Simulation summary

According to r2SCAN, Pd4Sb(10-14) surface (R-3m) has a surface formation energy of 1.23 J/m2.

At the r2SCAN level, Y3GeTe2(001) surface (I4/mmm) shows an electron work function of 3.14 eV.

According to r2SCAN, a neutral O vacancy in Ag3BiAl4O12 (Im-3) (O-rich) has a formation energy of 2.41 eV.

According to derived from HSE06, and from the study of doping limits (r2SCAN+rVV10, against HSE06's band edges), CuAl5TeS7 (P-3m1) has an energy difference between the n-type and p-type doping limits of 1.09 eV.

According to HSE06, Ag4Zn4Sn3O12 (P3m1) has a ΔEf of -1.16 eV per atom.

At the r2SCAN+rVV10 level, NaIrBi (I4/mmm) shows a magnetic moment of 0.00 μB/atom.

According to the study of a defect (r2SCAN, against HSE06's band edges), the point defect P_S in MgCdZn2S4 (I-42m) has a formation energy of the defect with the Fermi level at mid-gap, under growth conditions that favour it of 1.28 eV.

At the r2SCAN level, Li2Ca2SiTe(001) surface (Pmc21) (remark: may be polar) shows a surface formation energy of 0.71 J/m2.

According to r2SCAN, Ti3Ru6AlGe2 (Immm) has a crystallographic density Dx of 9.25 g/cm3, an E_hull (compound itself excluded from the hull) of -20 meV per atom, a cohesive energy Ec of 6.07 eV per atom and a density of states at the Fermi level of 0.42 per eV per atom.

At the r2SCAN+U level, Mg9Mo3O16 (P2) shows a ΔEf of -2.64 eV per atom.

At the r2SCAN level, Sr2Ce2O5 (Cmcm) (elements: metals) shows a minimum site-exchange energy of two unlike atoms of 0.13 eV.

At the HSE06 level, KAc2GaSe5 (I4/mcm) shows a theoretical smallest direct gap of 1.70 eV and a crystallographic density Dx of 5.95 g/cm3.